Crystal, Symmetry, Functional, Result
RhTi3Zr2, R-3m, DFT (r2SCAN), ωp 3.03 eV; r.m.s. Fermi speed 2.43 ×10⁵ m/s; resistivity–mean free path product (ρλ) 14.1 ×10⁻¹⁶ Ω m²; minimum plasma frequency 2.86 eV; maximum Drude plasma frequency 3.34 eV; electrical resistivity times electron mean free path (ρ·λ) for transport along the best axis 12.4 ×10⁻¹⁶ Ω m²
NiCoHfMg, F-43m, DFT (r2SCAN), ωp 4.15 eV; r.m.s. Fermi speed 4.93 ×10⁵ m/s; resistivity–mean free path product (ρλ) 14.7 ×10⁻¹⁶ Ω m²
RhPt9Zn2, P4/mmm, DFT (r2SCAN), ωp 3.57 eV; r.m.s. Fermi speed 2.91 ×10⁵ m/s; resistivity–mean free path product (ρλ) 12.4 ×10⁻¹⁶ Ω m²; minimum plasma frequency 2.57 eV; maximum Drude plasma frequency 3.98 eV; electrical resistivity times electron mean free path (ρ·λ) for transport along the best axis 10.2 ×10⁻¹⁶ Ω m²
Ga3Au5Ba2, P-4m2, DFT (r2SCAN), ωp 4.06 eV; r.m.s. Fermi speed 6.84 ×10⁵ m/s; resistivity–mean free path product (ρλ) 21.6 ×10⁻¹⁶ Ω m²; minimum plasma frequency 2.51 eV; maximum Drude plasma frequency 4.64 eV; electrical resistivity times electron mean free path (ρ·λ) for transport along the best axis 16.8 ×10⁻¹⁶ Ω m²